Calculated properties

ErPdBi in F-43m
functional: PBE
elastic constant C33: 127 GPa
elastic constant C44: 39.8 GPa
elastic constant C66: 39.8 GPa

YAP (YAlO3)
functional: PBEsol
elastic constant C33: 368 GPa
elastic constant C44: 136 GPa
elastic constant C66: 160 GPa

Ti2AlC MAX phase in P63/mmc
functional: PBE0
elastic constant C33: 304 GPa
elastic constant C44: 124 GPa
elastic constant C66: 121 GPa

gamma′-Ni3Al in Pm-3m
functional: AM05
elastic constant C33: 276 GPa
elastic constant C44: 148 GPa
elastic constant C66: 148 GPa
experiment: C44 120 GPa (γ')

LiF in Fm-3m
functional: vdW-DF-cx
elastic constant C33: 125 GPa
elastic constant C44: 60.3 GPa
elastic constant C66: 60.3 GPa
experiment: C44 62.8 GPa (single crystal, 300 K, adiabatic)

rock-salt BaSe in Fm-3m
functional: BLYP
elastic constant C33: 69.2 GPa
elastic constant C44: 16.3 GPa
elastic constant C66: 16.3 GPa

chalcopyrite CdSnAs2
functional: HSE06+D3
elastic constant C33: 83.5 GPa
elastic constant C44: 37.7 GPa
elastic constant C66: 36.6 GPa

Be4B in P4/nmm
functional: PBE
elastic constant C33: 311 GPa
elastic constant C44: 172 GPa
elastic constant C66: 108 GPa